La2NiZn7 (space group P-4m2) | DFT-r2SCAN | intraband plasma frequency: 4.16 eV | RMS Fermi velocity: 4.31 ×10⁵ m/s | product of resistivity and mean free path: 13.0 ×10⁻¹⁶ Ω m² | ω$_p$,min: 3.22 eV | maximum Drude plasma frequency: 4.56 eV | product of bulk resistivity and mean free path (ρ$_{0λ}$) along the optimal axis: 10.8 ×10⁻¹⁶ Ω m²
Pt$_5$InAs (space group P4/mmm) | DFT-r2SCAN | volume-normalised absorption cross-section of a small spherical particle in water over 400–700 nm: 13 μm²/μm³ | volume-normalised absorption cross-section of a small spherical particle in water over 700–1350 nm: 2.5 μm²/μm³
YScRhPt (space group P4mm) | DFT-r2SCAN | E$_{form}$: -1.11 eV per atom
Tl2ZnCl2F2 (space group C2/m) | r2SCAN+rVV10 shifted to the HSE06 gap | refractive index (589 nm, nearly ⊥ ab plane): 2.00 | refractive index at 589 nm in a direction 7° from the a axis: 2.04 | n$_b$(589 nm): 2.05